Simulation summary

non-crystalline In-Ga oxide of metal composition In:Ga = 1:5, Ga atom (bonded to 4 O; 3.10 Å from the defect) at an O vacancy with one H 3.2 Å away (charge -1; as H on metal; the missing O was bonded to 3 Ga; the metals nearest to the vacant site are Ga at 1.6 Å, In at 1.8 Å, Ga at 2.1 Å, Ga at 3.1 Å and Ga at 3.4 Å) / r2SCAN (remark: such values missed their lab check; a learned potential made the glass; metals trap two of the electrons, and in HSE06 such forms are almost never as stable as charge +1; the sign means little, as η is near 1) / C_Q(⁷¹Ga): 22.8 MHz / EFG asymmetry parameter η: 0.96
non-crystalline Ga-Zn oxide of metal composition Ga:Zn = 5:1, Ga atom (bonded to 4 O; 2.09 Å from the defect) at an O vacancy with one H 4.0 Å away (charge +1; as H on metal; the missing O was bonded to 3 Ga; the metals nearest to the vacant site are Ga at 1.7 Å, Ga at 2.1 Å, Ga at 2.4 Å, Ga at 3.0 Å and Ga at 3.4 Å) / HSE06 on r²SCAN geometries (remark: such values missed their lab check; a learned potential made the glass; includes a lasting rearrangement of the glass) / C_Q(⁷¹Ga): 17.5 MHz